DFT results

With PBE+D3(BJ), we obtain for a Fe-for-Mo substitution in ordered NbW0.5Mo0.5S4 [Pmm2, orthorhombic] (1/4 substitution) (remark: doubtful) a DOS within ~0.4 eV of EF of 0.346 states/eV per atom.
With DFT (PBEsol), we obtain for ordered Mg0.5Zn0.5Se [R3m, rhombohedral] a calculated electronic band gap of 1.43 eV.
With DFT (PBE), we obtain for CdI2-type RhTe2 (remark: doubtful: it includes the strain energy of another functional's geometry) a ΔEf of -0.37 eV/atom.
With DFT (PBE), we obtain for InLa6Mg(010) surface [Cm, monoclinic] (5.6 Å slab) an E_surf of 0.79 J/m².
Calculations on RuCuAl4 [P4/nmm] with r2SCAN+SOC (remark: doubtful: it includes the strain energy of another functional's geometry) yield a ΔEf of -0.28 eV/atom.
With DFT (LDA), we obtain for ordered Sn0.5Ge0.5Se0.5Te0.5(11-20) surface [R3m, rhombohedral] (8.4 Å slab) an EA of 4.20 eV.
With PET-OMAD-S (machine-learned potential), we obtain for ordered In0.25Al0.75 [P6_3/mmc, hexagonal] an atomic volume of 18.7 A^3/atom.
Calculations on a (001) film of NiSi (around 11 angstroms thick, outermost nickel swapped out for palladium) with DFT (PBE) yield a DOS within ~0.2 eV of EF of 0.373 states/eV per atom.